Simulation summary

aqueous [Ga(C3H5O3)(H2O)4]²⁺, octahedral, singlet, ligand bound by 1 alcohol OH and 1 carboxyl O, protonated at coordinated alcohol O; ligand, in any protonation state: L-lactate / B3LYP-D4/C-PCM with no outer waters / r(Ga–O_carboxyl) 1.913 Å / bond length from Ga to the ligand's alcohol OH 2.017 Å / shortest Ga–OH2 bond length 1.996 Å / length of the longest gallium–water bond 2.022 Å